Computed values

With r2SCAN, we obtain for HfTiSnC (P-3m1) a centroid of the occupied Sn 5p PDOS (EF = 0) of -3.46 eV, a C 2p orbital occupancy per atom of 3.3 and a centroid of the occupied C 2p PDOS (EF = 0) of -3.77 eV.